r2SCAN run on beta-trisilicon tetranitride, substitutional P on the N site (P_N), charge +2, on the N site with 3 Si at 1.73 Å, atom: P with 1 N at 1.85 Å and 3 Si at 2.19 Å, part of the defect finished: ground-state partial charge on phosphorus from Bader analysis = -0.80 e
rev-vdW-DF2 run on BHF* → BH* + F* on Ir(211) finished: breaking B-F bond distance at the TS = 2.09 Å, modulus of the imaginary harmonic frequency of the transition structure on a rigid slab = 276 cm⁻¹, net Bader charge on the adsorbate in the activated complex = -0.15 e, zero-point energy correction to the forward activation energy = -0.02 eV
HSE06 on r2SCAN geometries run on amorphous indium zinc oxide with an atomic In:Zn ratio of 2:1, H atom (neighbours Zn at 1.63 Å (which has 3 O), In at 2.09 Å (5 O); nearest O at 2.49 and 2.63 Å) at interstitial H (charge -1; as H on metal; nearest metals Zn at 1.6 Å, In at 2.1 Å, In at 3.1 Å, In at 3.6 Å and Zn at 3.6 Å) (remark: such values missed their lab check, which had only other elements; a learned potential made the glass; usually not the lowest form at this charge) finished: ²H quadrupole coupling constant C_Q = 0.056 MHz, quadrupolar asymmetry parameter ηQ = 0.41
HSE06 run on alpha-quartz silicon(IV) oxide (P3_221), B–Ge complex (B_Si–Ge_Si), charge +1, spin 1, about C1 symmetry, nucleus: Ge with 4 O at 1.71 to 1.79 Å, part of the defect, 3.55 Å from the atom with the most spin (remark: HSE06, which gave the structure, may spread the hole too far) finished: e²qQ/h of ⁷³Ge = -35.5 MHz, electric field gradient asymmetry parameter = 0.17, net unpaired spin inside the atomic Voronoi polyhedron = 0.000 electrons, s-orbital spin population in the atom's PAW sphere = -0.002 electrons, net p-electron spin within the atom's projector augmented-wave sphere = -0.002 electrons, d-orbital spin population in the atom's PAW sphere = 0.004 electrons
harmonic transition-state theory on RPBE//rev-vdW-DF2 run on the reaction CH3NC* + O* → CH2NC* + OH* on Co(0001) finished: 200 °C forward rate constant per site at unit coverages, log10(k/s⁻¹) = -2.7, 300 °C forward rate constant per site at unit coverages, log10(k/s⁻¹) = -0.3, 400 °C forward rate constant per site at unit coverages, log10(k/s⁻¹) = 1.4, lg(k_rev/s⁻¹) at 300 °C, site-normalised, unit coverages = 8.2
r2SCAN run on o-hafnium dioxide (Pca2_1), Hf-site vacancy (V_Hf), most stable geometry for each charge state (remark: a doubtful state; not checked against measurements) finished: (2−/4−) defect level above the top of the valence band = 1.12 eV, pressure coefficient of ε(-2/-4) − EV = 17 meV/GPa, pressure coefficient of the (-2/-4) transition level relative to the conduction band, as depth below the CBM = -5 meV/GPa
DD-r2SCAN run on 4H-carborundum, Ir interstitial (Ir_i), net spin moment: 1 μB for charge 0, 0 μB for charge -1 finished: (0/−) defect level above the top of the valence band = 2.14 eV, (0/−) defect level below the bottom of the conduction band = 1.36 eV
PBEsol run on Hf-doped anatase TiO2 (2 Hf replacing Ti per 8 f.u.), single quasirandom cell, relaxed to σ = 0, SG P-1, ideal anatase axes a ≤ b, one domain, 0 K, constant strain (remark: the same calculation in r2SCAN+rVV10 missed its lab check; functionals give different space groups) finished: effective k value along a over ±1 MV/cm = 95.4, dielectric polarisation induced along a by a 1 MV cm⁻¹ field = 8.36 μC cm⁻², energy-storage density W at E = 1 MV/cm (E ∥ a) = 3.69 J/cm³
CCSD(T)//ωB97X-D3(BJ) run on the gas-phase dissociation TiHF2 → TiF2 + H (remark: not checked against measurements) finished: bond dissociation energy (BDE) at 0 K = 2.86 eV
CCSD(T)//ωB97X-D3(BJ) run on electron-impact ion-pair formation from gas-phase TaOF2 giving TaF2⁺ and O⁻ (remark: not checked against measurements) finished: thermodynamic threshold (T = 0 K) = 14.73 eV
r2SCAN+rVV10 run on gadolinium-doped wurtzite GaN (16.7% of cation sites), (0001) film, 0% biaxial strain, one Ga40Gd8N48 SQS (remark: this method missed its lab check) finished: high-frequency dielectric constant perpendicular to the c axis = 5.89, εzz^∞ (z ∥ c) = 5.98
HSE06 on r2SCAN geometries run on amorphous InGaZnO4 (cooled at 3 K/ps), O atom (bonded to 2 Ga and 1 Zn; 2.94 Å from the defect) at interstitial H (charge +1; as a hydroxyl; nearest metals Ga at 2.3 Å, Zn at 2.4 Å, Zn at 2.5 Å, Ga at 2.6 Å and Zn at 3.2 Å) (remark: such values missed their lab check; a learned potential made the glass) finished: NQCC C_Q for ¹⁷O = 4.83 MHz